Computed values

ωB97M-V/SMD//B3LYP-D4 run on Si–H oxidation in Si(SiH3)F2–H (Si model cluster) by ClO⁻(aq), microsolvated by 3 additional H2O, c(etchant) = 1 mol/L, oxidation in multiple steps (remark: this method missed its lab check; only the oxidant's O transfer was searched, and its Cl transfer may be much faster) finished: Δ‡G at 25 °C (greatest increase from the reactants or any preceding local minimum) = 56.8 kJ mol⁻¹, log₁₀(k_TST/s⁻¹) per bond (25 °C, [etchant] = 1 M) = 2.8, log10 of the bimolecular Eyring rate constant per bond (L mol⁻¹ s⁻¹, 25 °C, dilute limit) = 5.7
PBE0-D3(BJ)/SMD//B3LYP-D4 run on Si(OH)3-Si(SiH3)(GeH3)2 as a SiGe cluster model, Si-Si bond oxidized by HO2⁻(aq), microsolvated by 3 additional H2O, c(etchant) = 1 mol/L, oxidation in multiple steps (remark: this method missed its lab check) finished: Δ‡G at 25 °C (greatest increase from the reactants or any preceding local minimum) = 45.6 kJ mol⁻¹, log₁₀(k_TST/s⁻¹) per bond (25 °C, [etchant] = 1 M) = 4.8
LC-ωPBE-D3(BJ)/SMD//B3LYP-D4 run on aqueous reaction of HCl with Zr(OH)3-NHZr(OH)3 (a model cluster for the oxidised surface of zirconium nitride) that breaks the Zr–N bond, 3 additional explicit water molecules, 1 M preassociated etchant, incoming ligand binds to the metal first (remark: this method missed its lab check; the metal has fewer neighbors than in many solids, so may react far more easily than its film; the metal may hold too few waters; ωB97M-V's barriers on metals are below measured ones; forms with a further bridge, which can be much lower, were left out) finished: Δ‡G at 25 °C (greatest increase from the reactants or any preceding local minimum) = 49.9 kJ mol⁻¹, log₁₀(k_TST/s⁻¹) per bond (25 °C, [preassociated etchant] = 1 M) = 4.1
ωB97M-V/SMD//B3LYP-D4 run on oxidation of the Si–H bond in SiH(OH)2-H by peracetic acid in aqueous solution, 1 M etchant, 3 extra explicit solvent waters, competing path to the lowest found, oxidation in multiple steps (remark: this method missed its lab check) finished: Δ‡G at 25 °C (greatest increase from the reactants or any preceding local minimum) = 102.8 kJ mol⁻¹
LC-ωPBE-D3(BJ)/SMD//B3LYP-D4 run on HCl-assisted oxidation by H2O2 in water of the Si-Ge bond in a Si(OH)3-GeH3 cluster representing SiGe, stepwise oxidation mechanism, with 3 additional explicit waters, etchant as a preformed complex at 1 M (remark: this method missed its lab check; ωB97M-V's barriers for Ge and SiGe are far above those from measured etch rates) finished: Δ‡G at 25 °C (greatest increase from the reactants or any preceding local minimum) = 112.2 kJ mol⁻¹, log₁₀(k_TST/s⁻¹) per bond (25 °C, [preassociated etchant] = 1 M) = -6.9
ωB97M-V/C-PCM//B3LYP-D4 run on aqueous-phase Si–N bond cleavage of Si(OSiH3)2(NH2)–NHSiH3 (silicon oxynitride cluster) by OH⁻ in the presence of N(CH3)4⁺, 3 extra explicit H2O, [preassociated etchant] = 1 M, associative alternative to the lowest-energy path found (remark: this method missed its lab check; ωB97M-V's Si-N barriers are far below those from measured etch rates) finished: Δ‡G at 25 °C (greatest increase from the reactants or any preceding local minimum) = 64.4 kJ mol⁻¹
r2SCAN-D4/SMD//B3LYP-D4 run on the aqueous cleavage of the Si-C bond of Si(OH)3-CH3 (a cluster model of a low-k organosilicate) by acid hydrolysis with H3O⁺, 2 further explicit waters, etchant at 1 mol/L, dissociative path (remark: this method missed its lab check; probably too high, as the hydronium must stay beside the bond) finished: Δ‡G at 25 °C (greatest increase from the reactants or any preceding local minimum) = 149.5 kJ mol⁻¹, log₁₀(k_TST/s⁻¹) per bond (25 °C, [etchant] = 1 M) = -13.4
ωB97M-V/C-PCM//B3LYP-D4 run on splitting of the silicon–nitrogen bond of SiF2-NH in the SiF2NH(SiH2NH) ring, a molecular model of silicon nitride, on reaction with H3PO4 in water, explicit solvation by 3 further H2O, 1 mol dm⁻³ etchant, by an associative mechanism (remark: this method missed its lab check; ωB97M-V's Si-N barriers are far below those from measured etch rates) finished: Δ‡G at 25 °C (greatest increase from the reactants or any preceding local minimum) = 40.0 kJ mol⁻¹, log₁₀(k_TST/s⁻¹) per bond (25 °C, [etchant] = 1 M) = 5.8
LC-ωPBE-D3(BJ)/SMD//B3LYP-D4 run on NH3-mediated Ge–Si bond hydrolysis in GeH(SiH3)2–SiH3 (SiGe cluster model) in water, adduct-free direct pathway, 1 M etchant, 3 added explicit waters (remark: this method missed its lab check; ωB97M-V's barriers for Ge and SiGe are far above those from measured etch rates) finished: Δ‡G at 25 °C (greatest increase from the reactants or any preceding local minimum) = 188.0 kJ mol⁻¹, log₁₀(k_TST/s⁻¹) per bond (25 °C, [etchant] = 1 M) = -20.1
r2SCAN-D4/SMD//B3LYP-D4 run on aqueous cleavage of the Si-O bond of Si(OH)3-OAs(OH)2 (a cluster model of arsenic-doped oxide) by F⁻ with NH4⁺, associative reaction path, 1 M etchant as a preformed complex, 3 added explicit waters (remark: this method missed its lab check) finished: Δ‡G at 25 °C (greatest increase from the reactants or any preceding local minimum) = 40.7 kJ mol⁻¹, log₁₀(k_TST/s⁻¹) per bond (25 °C, [preassociated etchant] = 1 M) = 5.7
LC-ωPBE-D3(BJ)/SMD//B3LYP-D4 run on Al–N bond cleavage in Al(OH)F(H2O)-NHAl(OH)2(H2O) (a cluster model of AlN) by OH⁻ in aqueous solution, hydrolysis reaction, 3 additional explicit waters, etchant concentration 1 mol/L (remark: this method missed its lab check; the metal has fewer neighbors than in many solids, so may react far more easily than its film; the metal may hold too few waters; ωB97M-V's barriers on metals are below measured ones; forms with a further bridge, which can be much lower, were left out) finished: Δ‡G at 25 °C (greatest increase from the reactants or any preceding local minimum) = 50.4 kJ mol⁻¹, log₁₀(k_TST/s⁻¹) per bond (25 °C, [etchant] = 1 M) = 4.0
ωB97M-V/SMD//B3LYP-D4 run on aqueous reaction in which the HO2⁻ anion oxidizes the silicon–germanium bond of the SiGe model cluster Si(OH)3-Ge(SiH3)3, 1 M etchant, 3 extra explicit solvent waters, competing path to the lowest found, oxidation in multiple steps (remark: this method missed its lab check; ωB97M-V's barriers for Ge and SiGe are far above those from measured etch rates) finished: Δ‡G at 25 °C (greatest increase from the reactants or any preceding local minimum) = 58.9 kJ mol⁻¹